Computed values

[HSE06] cubic BAs in F-43m, interstitial O, in the lowest form on its migration path (remark: not checked against measurements): lowest principal value of the elastic dipole (positive if it expands the crystal) (charge 0) = 2.8 eV, middle principal value of the elastic dipole (positive if it expands the crystal) (charge 0) = 3.8 eV, highest principal value of the elastic dipole (positive if it expands the crystal) (charge 0) = 26.8 eV
[r2SCAN+rVV10] otherwise H-passivated 4H-SiC(0001) surface with bilayer-high steps, reaction SiCl2(g) → SiCl2* (addition to dangling bonds; one Si atom bonds to the bare site) at a bare C atom at a step's edge, a neighbouring C bears H, 2.62 nm² cell: zero-point correction to the adsorption energy before reaction = 0.02 eV, zero-point correction to the reaction energy (from the separated reactants to the product) = 0.05 eV
[ωB97M(2) with measured sublimation enthalpies and rev-vdW-DF2's formation energy of the solid] reaction Cu(hfac)(vtms)(g) + 3 AlH3(N(CH3)3)(g) → CuAl2(s) + AlH2(hfac)(g) + vtms(g) + 3 N(CH3)3(g) + 7/2 H2(g), hfac: hexafluoroacetylacetonate, vtms: vinyltrimethylsilane, SiC5H12 (remark: the same calculation in ωB97M-V missed its lab check): reaction enthalpy at 298 K = -0.76 eV
[PBE0-D3(BJ)] gaseous BH2(CF3): B-H distance (centre to ligand) = 1.187 Å, B-C distance (centre to ligand) = 1.596 Å, intrinsic atomic orbital charge on the central B = 0.05 e, Bader charge on the central B = 1.93 e